Crystal; Symmetry; System; Method; Result
Pt₅Ag₆; -; (100) film, ~9 Å thick ({211} of the parent cubic lattice); vdW-DF-cx; work function 5.35 eV
HfTaSnSe₆; Cm; -; rVV10; theoretical band gap 0.00 eV
Nb2V2W3; Cm; -; GGA-PBEsol; "density 12.95 g/cm³; mean distance to the nearest neighbour 2.689 Å; mean distance from V to its 8 nearest neighbours 2.718 Å; mean distance from Nb to its 8 nearest neighbours 2.719 Å"
(112̄0)-oriented LiMnIrO₆ surface; P312; 10.0 Å thick film; r²SCAN; largest spin moment on one atom 2.594 μB
BaLaAlS4; P21/m; Sc substituting for La, 1 in 4; HSE; "theoretical widest gap near the Fermi level 2.715 eV; theoretical gap between filled and empty levels 2.715 eV"
(101̄0)-oriented Pd₃Au₃Ag surface; P6₃/m; 12.9 Å thick film; AM05; work function 4.87 eV
D019 Ti₃In; -; sodium-for-titanium substitution, 1 out of 18; HSE; substitution energy 2.13 eV
(101)-oriented Ba₃Lu₂O₆ surface; I4/mmm; 4.2 Å thick film; r²SCAN+rVV10; surface energy 0.88 J/m2